First-principles data

compound	system	theory	remark	log10 of the net rate per site in s⁻¹, ignoring competing reactions (150 °C)	log10 of the net rate per site in s⁻¹, ignoring competing reactions (250 °C)	log10 of the net rate per site in s⁻¹, ignoring competing reactions (350 °C)
methylated amorphous SiO2 with 2.8 × 10¹⁴ Si-CH3/cm² and 1.4 × 10¹⁴ OH/cm² (SiOCH model)	reaction Ru(tmm)(CO)3 → Ru(tmm)(CO)2* + CO (Ru(tmm)(CO)3 = tricarbonyl(trimethylenemethane)ruthenium) at a full inhibitor layer of butyltrihydroxysilane (bound by Si(nBu)(OH)3 → SiC4H11O3* + H*; 2.8 per nm²), less one molecule per cell,, in-plane cell area 1.45 nm², pressure of the gas 10 Pa	transition-state theory on HSE06-D3(BJ)//r2SCAN+rVV10	not checked against measurements; from a constrained structure, not a true saddle; one patch of a glass that a learned potential made; the slab may have a lower form; with estimated vibrations	-17.4	-14.2	-12.0